Simulation summary

amorphous Si3N4 surface with 4.3 NH2 nm⁻² and 4.3 NH nm⁻², inhibitor layer of dichlorodimethylsilane (bound by SiMe2Cl2 + H* → SiC2H6Cl* + HCl), in-plane cell area 1.16 nm²
functional: r2SCAN+rVV10
remark: this method missed its lab check on layers' densities and losses; one patch of a glass that a learned potential made; the slab has a lower form
reaction energy per newly adsorbed molecule as the surface density rises from 0 to 0.9 molecules/nm²: -0.20 eV
reaction energy per newly adsorbed molecule as the surface density rises from 0.9 to 1.7 molecules/nm²: 0.03 eV
reaction energy per newly adsorbed molecule as the surface density rises from 1.7 to 2.6 molecules/nm²: 0.23 eV
reaction energy per newly adsorbed molecule as the surface density rises from 2.6 to 3.4 molecules/nm²: 0.87 eV

bare Cu(111) surface, ordered monolayer of the phosphonic acid C18H39O3P (R-PO(OH)2 → RPO3H* + ½ H2, R = octadecyl)
functional: optB88-vdW on rev-vdW-DF2 geometries
remark: not checked against measurements; a small difference, which magnifies errors
ΔE_rxn per additional molecule for a coverage change from 3.64 to 4.55 nm⁻² (exothermic if negative): -3.6 eV
ΔE_rxn per additional molecule for a coverage change from 4.55 to 5.21 nm⁻² (exothermic if negative): -3.8 eV

a-SiO2 slab with 4.1 surface OH per nm², inhibitor layer of pyridine (bound by pyridine → pyridine*), in-plane cell area 1.45 nm²
functional: optB88-vdW//r2SCAN+rVV10
remark: r2SCAN+rVV10 missed its lab check on layers' densities and losses; one more molecule would fit; one patch of a glass that a learned potential made; the slab has a lower form; this layer may not form
reaction energy per newly adsorbed molecule as the surface density rises from 1.4 to 2.1 molecules/nm²: -0.88 eV
reaction energy per newly adsorbed molecule as the surface density rises from 2.1 to 2.8 molecules/nm²: -0.80 eV

hydroxylated α-Al2O3(0001) (15.3 bridging OH/nm²), ordered monolayer of the aminosilane C10H17NSi (O-H* + R-SiMe2(NMe2) → O-SiMe2R* + HNMe2, R = phenyl)
functional: rev-vdW-DF2
remark: not checked against measurements; a small difference, which magnifies errors; at one density or more, includes a rearrangement of the surface
ΔE_rxn per additional molecule for a coverage change from 2.56 to 3.41 nm⁻² (exothermic if negative): 4.1 eV

clean Ru(0001) surface, inhibitor layer of N,N-dimethylaniline (bound by PhNMe2 → C8H10N* + ½ H2), in-plane cell area 1.57 nm²
functional: rev-vdW-DF2//r2SCAN+rVV10
remark: r2SCAN+rVV10 missed its lab check on layers' densities and losses
reaction energy per newly adsorbed molecule as the surface density rises from 0 to 0.6 molecules/nm²: -2.94 eV
reaction energy per newly adsorbed molecule as the surface density rises from 0.6 to 1.3 molecules/nm²: -2.43 eV
reaction energy per newly adsorbed molecule as the surface density rises from 1.3 to 1.9 molecules/nm²: -1.46 eV
reaction energy per newly adsorbed molecule as the surface density rises from 1.9 to 2.5 molecules/nm²: 0.85 eV

bare Mo(110) surface, ordered monolayer of the thiol C10H5F17S (R-SH → RS* + ½ H2, R = 1H,1H,2H,2H-perfluorodecyl)
functional: BEEF-vdW on rev-vdW-DF2 geometries
remark: not checked against measurements; a small difference, which magnifies errors
ΔE_rxn per additional molecule for a coverage change from 2.38 to 2.86 nm⁻² (exothermic if negative): -3.1 eV
ΔE_rxn per additional molecule for a coverage change from 2.86 to 3.58 nm⁻² (exothermic if negative): -2.4 eV

bare W(110) surface, ordered monolayer of the carboxylic acid C19H38O2 (R-COOH → RCOO* + ½ H2, R = octadecyl)
functional: r2SCAN+rVV10 on rev-vdW-DF2 geometries
remark: not checked against measurements; a small difference, which magnifies errors; at one density or more, a carboxylate has bent over, and binds through its carbon too
ΔE_rxn per additional molecule for a coverage change from 3.54 to 4.04 nm⁻² (exothermic if negative): -2.5 eV

bare monoclinic HfO2(001), ordered monolayer of the sulfonic acid C4H10O3S (R-SO3H → RSO3* + H*, R = butyl, H* on a surface anion)
functional: rev-vdW-DF2
remark: not checked against measurements; a small difference, which magnifies errors; at one density or more, includes a rearrangement of the surface
ΔE_rxn per additional molecule for a coverage change from 2.53 to 3.79 nm⁻² (exothermic if negative): -2.8 eV